Rh(hfac)(CO)2* → Rh(hfac)(CO)* + CO* on Rh(111) with 15.9 Zn atoms nm⁻² preadsorbed, 1.57 nm² cell, hfac: hexafluoroacetylacetonate / optB88-vdW//rev-vdW-DF2 (remark: the same calculation in rev-vdW-DF2 missed its lab check on clean surfaces' barriers; the barrier may be too high, as the path starts above the reactants' lowest state) / transition-state energy relative to the adsorbed reactant: 0.89 eV / transition-state energy referenced to the vapour-phase reactant: -0.31 eV / change in apparent activation energy relative to the clean surface, both measured from the gas phase: 2.73 eV
monoclinic HfO2 (P21/c), Ca on Hf's site next to Ta on Hf's site, charge -2, spin 1/2, about C1 symmetry, nucleus: Hf with 7 O at 2.04 to 2.24 Å, 3.58 Å from the atom with the most spin / PBEsol on HSE06 geometries / spin-up minus spin-down electron count in the atom's Voronoi cell: 0.007 electrons
AlN:Li,Ti (2.08 and 4.17 cat%, respectively), layered hexagonal structure with the layers fixed flat, stress-free, one quasi-random Al45Ti2LiN48 cell / r2SCAN meta-GGA (remark: not checked against measurements) / unit-cell parameter a: 3.303 angstrom / c: 4.151 angstrom
[Fe(C6H19N4)(OH)(H2O)2]³⁺ complex in water, octahedral, sextet, ligand bound by 3 amine N, protonated at amine N; ligand, in any protonation state: triethylenetetramine / B3LYP-D4/C-PCM with 12 explicit outer waters / average Fe–N(amino) bond distance: 2.200 angstrom / mean bond length ⟨Fe–OH⟩: 1.892 angstrom / d_avg(Fe–OH₂): 2.082 angstrom / number of H-bonds donated by the solute to the outer waters: 10 / no. of H-bonds accepted from outer H₂O: 2
In3AlAs4 (P-43m, No. 215), K at the In position, an ordered alloy / DD-RSH-CAM (remark: a charge may not be stable) / zero-phonon line for hole capture in charge state -1: 0.61 eV / d_FC (hole capture, initial charge state -1): 0.42 eV / classical nonradiative hole-trapping barrier (defect charge -1 before capture): 0.02 eV
anatase TiO2, Ni at the Ti position, net spin 1 μB at charge +1 and 0 μB at charge 0 / HSE06 hybrid DFT (remark: the same atoms are lower as another defect; a lower electronic state was found; from an extrapolated curve; such values missed their lab check) / Franck–Condon shift d_FC in charge state +1, from the geometry of charge state 0: 1.21 eV / Huang–Rhys factor S for relaxation in charge state +1 from the geometry of charge state 0: 31
interstitial oxygen near the 4H-SiC(11-20)/SiO2 interface, 0.8 Å into the amorphous SiO2 from interface 1, bonded to 2 Si at charge +1, bonded to 2 Si at charge -2, Fermi level at the VBM of 4H-SiC, against O2 molecules / HISS (remark: one site in one model; the defect moves or rebonds away from this site; a charge may be bound only by the small cell; not checked against measurements) / formation energy (q = +1): 0.02 eV
HfZrO4 (P21), Cd on Zr's site, an ordered alloy, with the pure elements as reservoirs / r²SCAN with HSE06 band edges (remark: not checked against measurements) / defect formation enthalpy with the Fermi energy at midgap: 7.53 eV / q minimizing the formation energy E_f(q) at E_F = E_g/2 above the VBM: -2 e
Ti (P63/mmc), free-standing 0.58 nm diameter [0001] nanowire, 7 atoms per repeat / PBEsol on rescaled r²SCAN geometries (remark: this method missed its lab check on elements' work functions; partly reconstructed from the ideal cut) / workfunction ϕ: 3.35 eV
amorphous phase of ZrSiO4, one Ne atom, at one cell's lowest site, centred 2.55 Å from the nearest atom of the undisturbed glass, closest contact Ne to O 2.64 Å, at rest / r²SCAN+rVV10 (remark: a learned potential made the glass) / Ne Bader charge: -0.03 e / greatest distance moved by any atom of the glass: 0.11 angstrom / strain energy E_strain of the host glass: 0.01 eV
bare MgO(100), surface Mg atom (bonded to 5 O, and to N of the adsorbate; 0.2 Å above the adsorbate-free surface's top heavy atom; one of 3 alike) beside intact adsorbed Zr(NMe2)4, coverage 0.71 per nm² / HSE06 ΔSCF on r²SCAN+rVV10 geometries (remark: its lab check passed, but had no case like this; its calibration, in a metal, may not carry over) / Mg 2p3/2 binding energy (referenced to the vacuum level of the adsorbate-free surface, calibrated to one measured line): 53.56 eV
α-Al2O3 (R-3c), Ca on Al's site next to F on O's site, charge -2, atom: Ca with 5 O at 2.11 to 2.42 Å and 1 F at 2.18 Å, part of the defect / PBEsol ΔSCF on r²SCAN geometries (remark: such values missed their lab check, which had only other elements) / Ca 2p core-level binding energy shift relative to substitutional Ca on the Al site in charge state -1: -0.66 eV
N on O's site near the interface of amorphous HfO2 on amorphous InGaZn4O7, 2.8 Å into the amorphous HfO2 from interface 2, at a site bonded to 3 Hf + 1 Zn / HSE06 hybrid DFT (remark: one site in one model; one charge is only metastable; includes a wider rearrangement of the stack; not converged with the cell's size; this method missed its lab check; includes rebonding) / vertical charge transition level above the VBM of amorphous InGaZn4O7 (charge 0 → +1): 0.17 eV / relaxation energy after the vertical transition from charge 0 to +1: 2.31 eV / total mass-weighted displacement, +1/0: 6.9 amu^½ Å
hydroxylated hexagonal La2O3(0001), with 10.0 OH per nm², reaction O-H* + HfCp(NMe2)3 → O-Hf(C5H5)(NMe2)2* + HNMe2 (first ligand exchange), 1.20 nm² cell / r²SCAN+rVV10 (remark: not checked against measurements) / net energy change from isolated reactants to isolated products: -1.68 eV / ΔE_rxn (separated reactants → separated products, best site found): -2.00 eV / reaction energy from isolated reactants to adsorbed products (before desorption): -1.95 eV / gaseous product desorption energy: 0.28 eV
BiSbTe3 (P2/m, No. 10), Mo at the Bi position, an ordered alloy, with the pure elements as reservoirs / HSE06 hybrid DFT (remark: an unsure finite-size correction; a hybrid suits this metal reservoir poorly; not checked against measurements) / defect formation enthalpy with the Fermi energy at midgap: 0.45 eV / q minimizing the formation energy E_f(q) at E_F = E_g/2 above the VBM: 0.00 e / charge-state 0 formation energy (E_F at the VB maximum): 0.45 eV
Ir(hfac)(CO)2* → Ir(hfac)(CO)* + CO* on Ir(111) with 23.0 B atoms nm⁻² preadsorbed, 1.61 nm² cell, hfac: hexafluoroacetylacetonate / r²SCAN+rVV10//rev-vdW-DF2 (remark: the same calculation in rev-vdW-DF2 missed its lab check on clean surfaces' barriers; the layer has a lower arrangement that the search missed; the surface itself rearranges; the layer rearranges into a higher form than its reference, and a lower one may exist; the search may have missed a lower arrangement of the layer) / transition-state energy referenced to the vapour-phase reactant: -3.25 eV / change in apparent activation energy relative to the clean surface, both measured from the gas phase: 0.09 eV